First-principles data

rhombohedral cadmium metasilicate (No. 155) was studied in GGA-PBE, where its average electron effective mass equals 0.25 m_e.
Within GGA-PBEsol, Ga2NbSbO8 (Cm) is found to have an average electron effective mass of 0.44 m_e.
orthorhombic Ge5 Si1 (No. 44) (+0.75% biaxial strain parallel to (001)) was studied in GGA-PBEsol (remark: doubtful: the gap is so narrow that the bands may be inverted), where its average electron effective mass equals 0.11 m_e.
orthorhombic barium lead zirconium oxide BaPbZr2O6 (No. 38) was studied in GGA-PBE, where its average electron effective mass equals 0.64 m_e.
Li2TaNbO6 (R-3) (+4.5% biaxial strain in the (0001) plane) was studied in r²SCAN (remark: doubtful), where its average electron effective mass equals 0.62 m_e.
anhydrite (calcium sulfate) (No. 63) (-2.4% biaxial strain parallel to (001)) was studied in AM05, where its average electron effective mass equals 0.53 m_e.
monoclinic cadmium tin sulfide CdSn5S6 (No. 6) (+1.5% biaxial strain parallel to (010)) was studied in rVV10, where its average electron effective mass equals 0.31 m_e.
Within GGA-PBEsol, trigonal indium gallium nitride InGa2N3 (No. 156) (uniaxial strain ∥ [1-100]: +1.2%) is found to have an average electron effective mass of 0.07 m_e.
Within LDA, tetragonal lead selenide (No. 139) (remark: doubtful: the gap is so narrow that the bands may be inverted) is found to have an average electron effective mass of 0.10 m_e. Measurements on PbSe (Fm-3m) find an electron mass of 0.07 m_e (300 K).
Within mBJ, rhombohedral lithium thiogallate (No. 160) is found to have an average electron effective mass of 0.46 m_e.
tetragonal Br2 F2 Pb1 Sn1 (No. 99) (in the PbSnF2Cl2 lattice) was studied in GGA-PBE, where its average electron effective mass equals 0.37 m_e.
Within vdW-DF-C09, rhombohedral ordered ZnS0.2Te0.8 (No. 160) (+2.4% biaxial strain parallel to (0001)) is found to have an average electron effective mass of 0.12 m_e.
Within PBE+D3(BJ), WMo3S8 (P-6m2) (-1.5% uniaxial strain along [11-20]) (remark: doubtful) is found to have an average electron effective mass of 0.57 m_e.
Within LDA, rhombohedral ordered Ga0.2Al0.8As (No. 160) is found to have an average electron effective mass of 0.09 m_e.
monoclinic lithium yttrium tantalum oxide Li4YTaO6 (No. 5) (uniaxial strain ∥ [100]: +1.6%) was studied in GGA-PBEsol, where its average electron effective mass equals 0.83 m_e.
Within WC, Pb2SSe (C2/m) (remark: doubtful) is found to have an average electron effective mass of 0.12 m_e.
Within GGA-PBEsol, monoclinic Ge1 N4 Si2 (No. 11) (+3% biaxial strain parallel to (001)) is found to have an average electron effective mass of 0.40 m_e.
Within GGA-PBEsol, hexagonal As3 Ca5 H1 (No. 193) (-2% biaxial strain parallel to (0001)) is found to have an average electron effective mass of 0.78 m_e.
cubic cesium auride (No. 221) (uniaxial strain ∥ [111]: -2.25%) was studied in LDA, where its average electron effective mass equals 0.18 m_e.
Within GGA-PBE, LiF (Fm-3m) is found to have an average electron effective mass of 0.90 m_e.
A 2D form of barium bismuth telluride BaBi2Te4 was studied in GGA-PBE, where its average electron effective mass equals 0.12 m_e.
trigonal Ge2 In2 O5 (No. 164) was studied in rVV10, where its average electron effective mass equals 0.16 m_e.
Within GGA-PBE, trigonal hafnium zirconium titanium oxide HfZrTiO6 (No. 156) is found to have an average electron effective mass of 1.75 m_e.
H2SO4 (P212121) was studied in r²SCAN+D3(BJ), where its average electron effective mass equals 0.55 m_e.
tetragonal cerium zirconium oxide Ce3ZrO8 (No. 123) was studied in r²SCAN (remark: doubtful), where its average electron effective mass equals 3.36 m_e.
Within GGA-PBE, trigonal ordered MgS0.875Se0.125 (No. 156) is found to have an average electron effective mass of 0.25 m_e.
Within GGA-PBE, cassiterite (tin dioxide) is found to have an average electron effective mass of 0.16 m_e. When it is measured, the electron mass is 0.3 m_e (density-of-states).
Within GGA-PBEsol, LaSc2S4Br (P4/mmm) (+3% shear strain between [001] and [100]) is found to have an average electron effective mass of 0.72 m_e.
Within GGA-PBE, monoclinic potassium scandium hafnium oxide KScHf2O6 (No. 12) is found to have an average electron effective mass of 0.55 m_e.
trigonal Br2 Ca1 H12 O6 (No. 150) (+1% strain along [0001], no Poisson relaxation) was studied in GGA-PBEsol, where its average electron effective mass equals 0.40 m_e.
Within optB88-vdW, SnSi2O6 (C222) is found to have an average electron effective mass of 0.62 m_e.
rhombohedral lanthanum bismuth iron oxide LaBi2FeO6 (No. 146) was studied in GGA-PBE (remark: doubtful), where its average electron effective mass equals 3.69 m_e.